First-principles data

We ran PBE0-D3(BJ) on r²SCAN+rVV10 geometries on one N2 molecule in glassy GeS₂ (at one cell's bottleneck, in a ring of 9 Ge and 9 S atoms, centred 2.42 Å from the nearest atom of the undisturbed glass, closest contact N to S 3.11 Å) (remark: not checked against measurements; a learned potential made the glass; the energy may include a settling of the glass) and found that its ETS − E_gas for permeation (TS: highest point of the easiest path through the glass, gas: free-gas reference state) is 0.26 eV and its Ea for diffusion (highest transition state on the easiest route through the glass vs. the most stable site) is 0.53 eV.
When one H2 molecule in amorphous La2Si2O7 (at one cell's bottleneck, in a ring of 3 La, 2 Si and 5 O atoms, centred 1.97 Å from the nearest atom of the undisturbed glass, closest contact H to O 1.99 Å) is calculated with r²SCAN on r²SCAN+rVV10 geometries (remark: not checked against measurements; a learned potential made the glass; bonds of the glass change; the barrier is only a lower bound for its path; a lower path may be missing), the ETS − E_gas for permeation (TS: highest point of the easiest path through the glass, gas: free-gas reference state) is 0.97 eV and the Ea for diffusion (highest transition state on the easiest route through the glass vs. the most stable site) is 1.10 eV.
We ran r²SCAN+rVV10 on one He atom in glassy CaMgSi₂O₆ (at one cell's bottleneck, in a ring of 1 Ca, 2 Mg, 3 Si and 6 O atoms, centred 1.65 Å from the nearest atom of the undisturbed glass, closest contact He to Ca 2.12 Å) (remark: not checked against measurements; a learned potential made the glass; bonds of the glass change) and found that its ETS − E_gas for permeation (TS: highest point of the easiest path through the glass, gas: free-gas reference state) is 0.83 eV, its Ea for diffusion (highest transition state on the easiest route through the glass vs. the most stable site) is 0.81 eV and its change in the permeation barrier due to zero-point motion is 0.07 eV.
When one NH3 molecule in borosilicate glass with four B to 15 Si (modelled as Si30B8O72) (at one cell's bottleneck, in a ring of 8 Si, 2 B and 10 O atoms, centred 2.02 Å from the nearest atom of the undisturbed glass, closest contact H to O 2.28 Å) is calculated with r²SCAN on r²SCAN+rVV10 geometries (remark: not checked against measurements; the glass is a bond-switching model), the ETS − E_gas for permeation (TS: highest point of the easiest path through the glass, gas: free-gas reference state) is 0.14 eV and the Ea for diffusion (highest transition state on the easiest route through the glass vs. the most stable site) is 0.97 eV.
When one N2 molecule in glassy InGaZnO₄ (at one cell's bottleneck, centred 1.25 Å from the nearest atom of the undisturbed glass, closest contact N to O 2.21 Å) is calculated with r²SCAN+rVV10 (remark: not checked against measurements; a learned potential made the glass; bonds of the glass change; what the saddle joins is unconfirmed; the barrier is only a lower bound for its path; a lower path may be missing), the ETS − E_gas for permeation (TS: highest point of the easiest path through the glass, gas: free-gas reference state) is 3.92 eV, the Ea for diffusion (highest transition state on the easiest route through the glass vs. the most stable site) is 3.54 eV and the change in the permeation barrier due to zero-point motion is 0.05 eV.
We ran r²SCAN on r²SCAN+rVV10 geometries on one N2 molecule in glassy TiO₂ (remark: not checked against measurements; a learned potential made the glass; in some cells the gas only turns or shifts at the saddle, or the barrier is only a lower bound for its path, or a lower path may be missing, or one of the path's saddles is unconfirmed, so the barrier may be too low) and found that its median Ea for permeation (highest transition state on the easiest route through the glass vs. the free gas, n = 5 cells) is 4.34 eV and its 5-cell median of the bottleneck energy on the easiest diffusion path through the glass, relative to the most stable site is 2.82 eV.
We ran r²SCAN on r²SCAN+rVV10 geometries on one NO molecule in non-crystalline SiBCN with 8 atom % H (represented by Si₂₈B₂₄N₅₄C₈H₁₀) (at one cell's bottleneck, in a ring of 8 Si, 3 B and 11 N atoms, centred 1.95 Å from the nearest atom of the undisturbed glass, closest contact O to H 2.00 Å) (remark: not checked against measurements; the glass is a bond-switching model; the search can miss sites where the gas takes an electron or reacts; for the intact gas, which may also react with the glass) and found that its ETS − E_gas for permeation (TS: highest point of the easiest path through the glass, gas: free-gas reference state) is 0.96 eV.
When one HF molecule in glassy GeSe₂ is calculated with rev-vdW-DF2 on r²SCAN+rVV10 geometries (remark: not checked against measurements; a learned potential made the glass; in some cells a lower path may be missing, or what the saddle joins is unconfirmed, or the top is approximate, as no saddle converged), the median Ea for permeation (highest transition state on the easiest route through the glass vs. the free gas, n = 5 cells) is 0.05 eV and the 5-cell median of the bottleneck energy on the easiest diffusion path through the glass, relative to the most stable site is 0.41 eV.